Computed values

When α-ThSi2-type LaSi₂ (I4₁/amd, #141) (DFT-r2SCAN optimised crystal structure) is calculated with LAK, the vF (Fermi-surface average) is 7.64 ×10⁵ m/s.
When Mg on Al's site next to interstitial H in α-Al2O3 (R-3c) (charge 0) is calculated with r²SCAN, the Al Bader charge (one atom, 4.3 Å from the defect center) is 2.51 e, the O Bader charge (one atom, 4.7 Å from the defect center) is -1.68 e and the O Bader charge (one atom, 5.0 Å from the defect center) is -1.67 e.